Calculated properties

| formula | space group | system | method | remark | result |
|---|---|---|---|---|---|
| bare hexagonal La2O3(0001) | - | etch step *LaBr + *O + HBr(g) → *LaBr-Br + *O-H (HBr splitting its H-Br bond; once the site has reacted with 1 HBr), 1.20 nm² cell | r2SCAN+rVV10 | - | highest occupied level of the slab (before the step, relative to vacuum) -6.19 eV; lowest unoccupied level of the slab (before the step, relative to vacuum) -1.93 eV |
| Ni3Al | #221 | nitrogen hopping between interstitial positions, under 1 bar of N2, as if the solution stayed dilute and no compound formed | RPBE + harmonic transition-state theory on rescaled r2SCAN geometries and vibrations | not checked against measurements; run without spin, though r2SCAN would give the crystal moments | log10 of the permeability in atoms/(m s) (100 °C) -11.9; log10 of the permeability in atoms/(m s) (400 °C) 1.6; log10 of the permeability in atoms/(m s) (800 °C) 8.0 |